First-principles data

clean Si(111)-2×2 with adatoms, band of the Si-Cl stretch of Cl bonded to Si (2 modes per cell) at the reacting site after the step SiH2Cl2(g) → SiH2Cl* + Cl* (at an adatom and the nearest rest atom (bare Si and bare Si)), simulation cell of 1.5 nm² by r2SCAN+rVV10 (remark: the product may have lower forms) -> mean harmonic wavenumber weighted by IR intensity 535 cm-1, ω_harm (D in place of H) 528 cm-1